Simulation summary

With r2SCAN+rVV10, we obtain for Be substituting for Sn in MnSn2 (I4/mcm) (1 in 16) (remark: doubtful) a substitution energy E_sub of 1.08 eV.